[DFT (PBEsol)] Ta2NbWRu2(100) slab [No. 65], 4.4 Å film: computed band gap = 0.00 eV
[MACE-MPA-0 (machine-learned potential)] Cu5Zn4In [No. 123]: volume = 13.8 Å³ per atom
[DFT (r2SCAN)] Ti2PdN [No. 166]: lattice constant a = 2.957 Å, lattice constant c = 20.11 Å, density = 7.072 g/cm³, mean distance to the nearest neighbour = 2.245 Å, shortest distance between two atoms = 2.070 Å
[DFT (PBEsol)] Lu3NiGa2In3 [No. 189]: volume = 19.9 Å³ per atom
[hybrid DFT (HSE06)] Pt2Au3Ag2(100) slab [No. 12], 9.5 Å film: work function = 5.25 eV
[DFT (r2SCAN)] CoPtNi3Al3(110) slab [No. 99], 4.0 Å film: work function = 4.85 eV
[optB86b-vdW] Ti3Ir2NiGa3 [No. 189]: density of states within about 0.4 eV of the Fermi level = 0.478 states/eV per atom
[DFT (PBEsol)] Cd3ZnS3Se(010) slab [No. 8], 8.1 Å film: surface energy = 0.34 J/m²
[optPBE-vdW] Au3AgZn4 [R-3m], (11-20) surface, 11.0 Å film (remark: doubtful: it includes the strain energy of another functional's geometry): surface energy = 0.79 J/m²
[DFT (LDA)] WMoS2Te2 [R3m], N substituting for S (next to 3 Mo), 1 in 8 (remark: doubtful: it includes the strain energy of another functional's geometry): substitution energy = 1.46 eV
[DFT (r2SCAN)] SrLaCo(001) slab [No. 63], 7.9 Å film: mean distance to the nearest neighbour = 2.853 Å, distance between the film's outermost nuclei = 7.628 Å, shortest distance between two atoms = 2.289 Å
[mBEEF] La5Pt2Sn [No. 69], neutral La on the Pt site (LaPt) (site 1 of 2), 32-atom cell: density of states within about 0.4 eV of the Fermi level = 0.978 states/eV per atom